DFT results

Crystal	Case	Functional	Remark	Smallest-magnitude principal value of the ¹⁴N hyperfine tensor [MHz]	¹⁴N A-tensor eigenvalue of intermediate magnitude [MHz]	A(¹⁴N) principal value (largest in magnitude) [MHz]	Core contribution to A_iso(¹⁴N) [MHz]
β-trisilicon tetranitride	defect pair of a nitrogen-site vacancy and a titanium substitutional on silicon, charge -3, spin 1, on the N site with 3 Si at a mean 1.74 Å, about Cs symmetry, nucleus: N with 3 Si at 1.71 to 1.83 Å, 3.76 Å from the atom with the most spin, mean of 2 alike	HSE06 hybrid DFT	the ground state is unsure	5.07	5.09	6.09	-0.13
hexagonal gallium mononitride	titanium substitutional on gallium, charge 0, spin 1/2, about Cs symmetry, nucleus: N with 3 Ga at 1.94 Å and 1 Ti at 2.04 Å, 2.04 Å from the atom with the most spin	HSE06 hybrid DFT	-	-2.10	-4.28	-4.77	0.10